DFT results

## K2InI3 in Immm
r2SCAN+rVV10 shifted to the HSE06 gap results
lowest photon energy with direct absorption coefficient α_dir ≥ 1 μm⁻¹: 3.28 eV
computed offset of the absorption onset above the band gap: 0.05 eV
lowest photon energy with direct absorption coefficient α_dir ≥ 10 μm⁻¹: 3.31 eV
α at 589 nm (direct transitions only): 0.00 per μm
photovoltaic efficiency limit of a 0.5 μm film from direct optical transitions: 2.4 %

## orthorhombic UTiNb2O10 (uranium titanium niobium oxide) in Fddd
r2SCAN shifted to the HSE06 gap results
lowest photon energy with direct absorption coefficient α_dir ≥ 1 μm⁻¹: 4.22 eV
computed offset of the absorption onset above the band gap: 0.10 eV
lowest photon energy with direct absorption coefficient α_dir ≥ 10 μm⁻¹: 4.67 eV
α at 589 nm (direct transitions only): 0.00 per μm
photovoltaic efficiency limit of a 0.5 μm film from direct optical transitions: 0.0 %

## CaTeO3 in P21
r2SCAN shifted to the HSE06 gap results
lowest photon energy with direct absorption coefficient α_dir ≥ 1 μm⁻¹: 4.70 eV
computed offset of the absorption onset above the band gap: 0.28 eV
lowest photon energy with direct absorption coefficient α_dir ≥ 10 μm⁻¹: 4.95 eV
α at 589 nm (direct transitions only): 0.00 per μm
photovoltaic efficiency limit of a 0.5 μm film from direct optical transitions: 0.0 %

## monoclinic Al2TeSeCl2 in Cm
r2SCAN+rVV10 shifted to the HSE06 gap results
lowest photon energy with direct absorption coefficient α_dir ≥ 1 μm⁻¹: 3.35 eV
computed offset of the absorption onset above the band gap: 0.06 eV
lowest photon energy with direct absorption coefficient α_dir ≥ 10 μm⁻¹: 4.76 eV
α at 589 nm (direct transitions only): 0.00 per μm
photovoltaic efficiency limit of a 0.5 μm film from direct optical transitions: 1.9 %

## Li2CaUF8 in I-4
r2SCAN+U shifted to the HSE06 gap results
lowest photon energy with direct absorption coefficient α_dir ≥ 1 μm⁻¹: 4.83 eV
computed offset of the absorption onset above the band gap: 1.39 eV
lowest photon energy with direct absorption coefficient α_dir ≥ 10 μm⁻¹: 7.06 eV
α at 589 nm (direct transitions only): 0.00 per μm
photovoltaic efficiency limit of a 0.5 μm film from direct optical transitions: 0.1 %

## monoclinic C18H12N6O4Zn in C2
r2SCAN+rVV10 shifted to the HSE06 gap results
lowest photon energy with direct absorption coefficient α_dir ≥ 1 μm⁻¹: 4.46 eV
computed offset of the absorption onset above the band gap: 0.07 eV
lowest photon energy with direct absorption coefficient α_dir ≥ 10 μm⁻¹: 4.59 eV
α at 589 nm (direct transitions only): 0.00 per μm
photovoltaic efficiency limit of a 0.5 μm film from direct optical transitions: 0.0 %

## monoclinic C4H5FO2 in P2_1/c
r2SCAN+rVV10 shifted to the HSE06 gap results
lowest photon energy with direct absorption coefficient α_dir ≥ 1 μm⁻¹: 4.67 eV
computed offset of the absorption onset above the band gap: 0.00 eV
lowest photon energy with direct absorption coefficient α_dir ≥ 10 μm⁻¹: 4.75 eV
α at 589 nm (direct transitions only): 0.00 per μm
photovoltaic efficiency limit of a 0.5 μm film from direct optical transitions: 0.0 %

## monoclinic K2ZnNp3O12 (potassium zinc neptunium oxide) in C2/m
r2SCAN shifted to the HSE06 gap results
lowest photon energy with direct absorption coefficient α_dir ≥ 1 μm⁻¹: 2.89 eV
computed offset of the absorption onset above the band gap: 0.05 eV
lowest photon energy with direct absorption coefficient α_dir ≥ 10 μm⁻¹: 4.12 eV
α at 589 nm (direct transitions only): 0.00 per μm
photovoltaic efficiency limit of a 0.5 μm film from direct optical transitions: 1.6 %